First-principles data

gaseous AlFI⁻, singlet, anion of: fluoroiodoaluminium; ωB97X-D3(BJ); ZPE correction: 0.065 eV
gaseous MoOClBr, name: bromochlorooxomolybdenum; ωB97X-D3(BJ); ZPE correction: 0.138 eV